Simulation summary

HSE06 predicts that the (110) surface of BaCuAs (space group I41md) (6.2 Å film) has an ionization potential of 3.48 eV.